Calculated properties

Q: What does r²SCAN+rVV10 on rescaled r²SCAN geometries give for the bound vacancy–bromine pair in Cu (Fm-3m) (remark: not checked against measurements; the small cell strains the interstitial, raising its energy)?
A: The log10 of the vacancies per host atom needed to trap half of the Br (100 °C) is -63.7, the log10 of the vacancies per host atom needed to trap half of the Br (400 °C) is -34.9 and the log10 of the vacancies per host atom needed to trap half of the Br (800 °C) is -21.5.